First-principles data

With HSE06, we obtain for SSnY2 (space group I41/amd) a volume of 25.8 Å³ per atom.
With PET-OMat-S (machine-learned potential), we obtain for AgRh2Sc3 (space group P4/mmm) a volume of 18.0 Å³ per atom.